{"formula": "(100) KHBr2 surface", "sg": "I4/mcm", "case": "slab thickness = 7.3 Å", "xc": "HISS+SOC", "calculated Eg (direct) [eV]": 6.171}
{"formula": "YPd2Ga", "sg": "Pnma", "xc": "optPBE-vdW", "density of states N(E) averaged over approximately EF ± 0.4 eV [states/eV per atom]": 0.514}
{"formula": "BaHSI", "sg": "P63mc", "case": "V_{H}^{0} defect, supercell size: 32 atoms, reference: pure elements", "xc": "GGA-PBEsol", "E_f [eV]": 1.72}
{"formula": "Sr2CaCu3O6", "sg": "C2/m", "xc": "SevenNet-0 (machine-learned potential)", "transverse wave speed cT in a polycrystalline solid [km s⁻¹]": 3.325, "elastic Debye temperature θD [K]": 467.9}
{"formula": "(110) PdAg2GaF6 surface", "sg": "P-1", "case": "slab thickness = 6.5 Å", "xc": "HSE12s", "work function Φ [eV]": 6.44}
{"formula": "Sr3Cr2O8", "sg": "C2", "case": "(100) surface, 4.3 Å film", "xc": "HSE", "calculated band gap [eV]": 2.46}
{"formula": "(001) CaLaSe2 surface", "sg": "I41/amd", "case": "slab thickness = 17.8 Å", "xc": "HISS", "remark": "doubtful: it includes the strain energy of another functional's geometry", "E_surf [J/m²]": 0.48}
{"formula": "Mn2CuGe", "sg": "P4/mmm", "case": "V_{Ge}^{0} defect, supercell size: 32 atoms, reference: pure elements", "xc": "MACE-MPA-0 (machine-learned potential)", "E_f [eV]": 2.34}
{"formula": "La2Pd4Sb3As", "sg": "P-4m2", "case": "V_{La}^{0} defect, supercell size: 30 atoms, reference: pure elements", "xc": "r²SCAN+SOC", "remark": "doubtful: it includes the strain energy of another functional's geometry", "E_f [eV]": 4.49}
{"formula": "SrNiSiN", "sg": "P4/nmm", "case": "O_{N} defect, on 1 of 8 sublattice sites", "xc": "PBEsol+DMFT", "largest long-lived d-shell local moment in the paramagnetic state [μB]": 0.022, "instantaneous d-shell moment (maximum over sites) [μB]": 0.714}
{"formula": "(010) CdZn4Te5 surface", "sg": "Cm", "case": "slab thickness = 8.7 Å", "xc": "SCAN+rVV10", "electron affinity (EA) [eV]": 3.49}
{"formula": "SrCaNi4Sn2", "sg": "P-6m2", "case": "neutral Sr vacancy, 32-atom cell", "xc": "r²SCAN", "density of states N(E) averaged over approximately EF ± 0.4 eV [states/eV per atom]": 0.644}